Simulation summary

We ran LDA on HfNbS<sub>4</sub> (space group P2/m) (remark: doubtful: it includes the strain energy of another functional's geometry) and found that its E<sub>f</sub> is -1.42 eV/atom.
We ran LDA on the TiIrSi<sub>2</sub>(0 0 1) surface (space group P2<sub>1</sub>/m) (12.0 Å slab) and found that its average DOS within approximately ±0.2 eV of the Fermi level is 0.558 states/eV per atom.
We ran PBEsol on Si substituting for N (site 2 of 3) in B4N3P (space group Cm) (1 in 15) and found that its a is 6.224 Å, its lattice constant b is 2.595 Å, its c is 9.266 Å, its mean distance between the dopant and its 3 nearest neighbours is 1.879 Å and its change in average atomic volume is 5.421 %.
When the (11-20) surface of CuZn (space group R-3m) (7.9 Å film) is calculated with PBEsol (remark: doubtful), the average DOS within approximately ±0.2 eV of the Fermi level is 0.294 states/eV per atom.
We ran vdW-DF-C09 on MnP-type NiSi (space group Pnma) and found that its average DOS within approximately ±0.2 eV of the Fermi level is 0.258 states/eV per atom.
We ran PBEsol on the TaVN(1 0 0) surface (space group P4/nmm) (6.1 Å slab) and found that its surface energy γ is 3.28 J m-2.
When Ti substituting for Nb in NbW2CrP2 (space group P4mm) (1 in 4) is calculated with PET-OMat-S (machine-learned potential), the substitution energy E<sub>sub</sub> is -0.37 eV.
When the fcc Cu(0 0 1) surface (5.4 Å slab) is calculated with rVV10 (remark: doubtful: it includes the strain energy of another functional's geometry), the surface energy γ is 1.64 J m-2. In the lab, Cu (Fm-3m) shows a mean surface energy of 1.67 J/m².
We ran PBE on As<sub>Sn</sub> in SnSi<sub>3</sub> (space group C2/m) (1 in every 8 substituted) and found that its a is 15.11 Å, its lattice constant b is 3.975 Å, its c is 7.048 Å, its mean distance between the dopant and its 4 nearest neighbours is 2.545 Å and its change in average atomic volume is -1.291 %.
We ran PET-MAD-S 1.6 (machine-learned potential) on the zinc-blende AlAs(1 1 0) surface (space group F-43m) (16.2 Å slab) and found that its surface energy γ is 0.84 J m-2.
When the (110) surface of chalcopyrite CuInSe2 (space group I-42d) (8.3 Å film) is calculated with PBE+D3, the electron affinity (EA) is 4.37 eV. When CuInSe2 (chalcopyrite, I-42d) is measured, the electron affinity is 4.58 eV (300 K).
When Ge2SeS3 (space group C2) is calculated with PET-OMat-S (machine-learned potential), the Voigt–Reuss–Hill shear modulus is 12.31 GPa, the aggregate Young's modulus Y (VRH) is 30.11 GPa, the highest Γ-point phonon frequency of the simulation cell is 374.3 cm-1 and the enthalpy of mixing ΔH<sub>mix</sub> from the I-42d end members GeSe<sub>2</sub> and GeS<sub>2</sub> is 2.850 meV atom⁻¹.